Calculated properties

Crystal & Space group & System & Method & Remark & Result \\
\hline
trigonal CoAl$_5$ & No. 156 & neutral Al vacancy ($\mathrm{V_{Al}}$) (site 2 of 10), 48-atom host supercell, Co-rich regime & SevenNet-l3i5 (machine-learned potential) & - & formation enthalpy 1.7 eV \\
hexagonal Pd$_2$Sn & No. 189 & (10$\bar{1}$0) surface plane, 12.8 Å thick film & DFT (PBEsol) & - & density of electronic states g(E) within roughly 0.2 eV on either side of the Fermi level 0.329 states/eV per atom \\
monoclinic Sc$_4$CN & No. 12 & (010) surface plane, 4.9 Å thick film & DFT (PBEsol) & - & density of electronic states g(E) within roughly 0.2 eV on either side of the Fermi level 1.346 states/eV per atom \\
orthorhombic CoAg$_3$Al$_4$ & No. 21 & - & EAM (force field) & doubtful: it relaxed to a cell whose proportions differ from the given one's by over 8% & shear modulus (VRH average) 39.24 GPa; aggregate Young's modulus Y (VRH) 106.4 GPa; ν (Hill average) 0.356; longitudinal sound velocity v$_l$ (polycrystalline) 5.255 km/s; S-wave velocity of the polycrystalline material 2.487 km/s; Debye temperature (elastic) 330.3 K \\
tetragonal MgHf$_2$Ir$_3$ & No. 123 & - & DFT (PBEsol) & - & cell volume per atom 16 Å³ per atom \\
wolframite-type scandium niobate & No. 13 & (110) surface plane, 3.7 Å thick film & DFT (PBEsol) & - & ionization energy 7.0 eV \\
orthorhombic CuBiS$_2$ & No. 43 & (010) surface plane, 9.7 Å thick film & r²SCAN+D4 & doubtful: the cells may differ in a second way, such as a distortion that only some of them made, so their differences needn't come from the stated change & ionization energy 4.6 eV \\
wurtz-stannite Cu$_2$HgSiS$_4$ & - & Nb on the Si site ($\mathrm{Nb_{Si}}$), site fraction 1/4 & hybrid DFT (HSE06) & doubtful & calculated maximum gap around the Fermi energy 0.930 eV \\
orthorhombic W$_2$TiMoS$_8$ & No. 25 & neutral S vacancy ($\mathrm{V_{S}}$) (next to 1 Mo and 2 W), supercell size: 24 atoms & r²SCAN+SOC & - & density of electronic states g(E) within roughly 0.4 eV on either side of the Fermi level 0.304 states/eV per atom \\
trigonal Ga$_8$RhSe$_7$ & No. 164 & far configuration & rVV10 & doubtful & E$_{int}$ of the pair (< 0 for attraction) -0.916 eV \\
monoclinic ordered In$_{0.375}$Ga$_{0.375}$Al$_{0.25}$Sb & No. 8 & - & hybrid DFT (HSE06) & - & calculated maximum gap around the Fermi energy 0.411 eV; calculated ε(lowest unoccupied) − ε(highest occupied) 0.411 eV \\
rhombohedral ordered Cd$_{0.8}$Zn$_{0.2}$Se$_{0.4}$Te$_{0.6}$ & No. 160 & - & PET-OMat-S+D3(BJ) (machine-learned potential) & - & shear modulus (VRH average) 14.39 GPa; aggregate Young's modulus Y (VRH) 38.94 GPa; C11 66.79 GPa; C12 33.26 GPa; C13 30.31 GPa; C33 75.89 GPa \\
hexagonal ordered InTa$_{0.5}$Nb$_{0.5}$N$_2$ & No. 187 & C on the N site ($\mathrm{C_{N}}$) (next to 3 In and 3 Nb), doped with 25% carbon & LAK & - & density of electronic states g(E) within roughly 0.4 eV on either side of the Fermi level 0.346 states/eV per atom \\
TiNiCu2 & - & (001) film, about 10 Å thick ({001} on the underlying tetragonal axes) & PBEsol+DMFT & - & maximum long-time d-shell magnetic moment in the paramagnetic phase 0.180 Bohr magnetons; largest equal-time local magnetic moment of any d shell 1.652 Bohr magnetons; m*/m$_{band}$ 1.190 \\
monoclinic La$_3$Pt$_3$InGaSn & No. 6 & - & MACE-MPA-0 (machine-learned potential) & - & bulk modulus K 88 GPa \\
orthorhombic CrSeI & No. 59 & 2D slab, layer count 2 & r²SCAN+rVV10 & - & maximum site-projected spin moment 3.058 Bohr magnetons \\
Ti5Sn3O & P63/mcm & neutral O interstitial, 36-atom cell & r²SCAN+D3(BJ)-ATM & - & density of electronic states g(E) within roughly 0.4 eV on either side of the Fermi level 0.614 states/eV per atom \\
monoclinic TaW$_5$ & No. 12 & (100) surface plane, 19.0 Å thick film & hybrid DFT (HSE06) & - & density of electronic states g(E) within roughly 0.2 eV on either side of the Fermi level 0.399 states/eV per atom \\
tetragonal ordered Cd$_{0.2}$Zn$_{0.8}$S$_{0.6}$Se$_{0.4}$ & No. 119 & - & DFT (PBEsol) & - & cell volume per atom 21 Å³ per atom \\
rhombohedral Ta$_2$WMoO$_{11}$ & No. 160 & 2D slab, layer count 2 & hybrid DFT (HSE06) & doubtful & hole effective mass (harmonic mean over directions) 1.468 m₀ \\
Ta2Mo3C2N3 & P3m1 & Nb substituting for Mo (site 1 of 3), 1 in 12 & hybrid DFT (HSE06) & - & density of electronic states g(E) within roughly 0.4 eV on either side of the Fermi level 0.126 states/eV per atom \\
rhombohedral CdInSbS & No. 160 & (11$\bar{2}$0) surface plane, 8.8 Å thick film & DFT (LDA) & - & calculated E$_g$ (direct) 1.064 eV \\
monoclinic CrPS$_3$Te & No. 12 & 2D slab, 1-layer-thick film & HISS & - & ionization energy 6.9 eV \\
tetragonal Sc$_2$Ti$_2$Sn$_2$O & No. 139 & - & r²SCAN+D3(BJ)-ATM & - & density of electronic states g(E) within roughly 0.4 eV on either side of the Fermi level 0.827 states/eV per atom \\
CsInBr3 & Fm-3m & (110) surface, 16.1 Å film & hybrid DFT (HSE06) & - & ionization energy 5.9 eV \\
trigonal ordered K$_{0.5}$Na$_{0.5}$CdSb & No. 164 & - & hybrid DFT (HSE06) & - & calculated maximum gap around the Fermi energy 0.577 eV; calculated ε(lowest unoccupied) − ε(highest occupied) 0.577 eV \\
tetragonal Tl$_2$ZnF$_4$ & No. 139 & - & DFT (LDA) & - & formation energy per atom -2.1 eV/atom \\
monoclinic ordered W$_{0.25}$Mo$_{0.75}$ & No. 10 & - & TASK & - & density of electronic states g(E) within roughly 0.4 eV on either side of the Fermi level 0.544 states/eV per atom \\
trigonal Cu$_5$Al & No. 156 & Zn on the Al site ($\mathrm{Zn_{Al}}$) (site 1 of 2), doped with 25% zinc & WC & - & density of electronic states g(E) within roughly 0.4 eV on either side of the Fermi level 0.309 states/eV per atom \\
W3Mo3Cr2N8 & P3m1 & Sb substituting for Mo (site 3 of 3), 16.7% Sb & DFT (PBEsol) & - & density of electronic states g(E) within roughly 0.4 eV on either side of the Fermi level 0.470 states/eV per atom \\
orthorhombic BeZn$_2$Te$_3$ & No. 44 & (100) surface plane, 10.4 Å thick film & DFT (PBEsol) & - & ionization energy 5.2 eV \\
NbSi4C5 & P3m1 & neutral C vacancy (site 5 of 5), 70-atom cell, from the pure elements & DFT (r2SCAN) & - & formation enthalpy 4.4 eV \\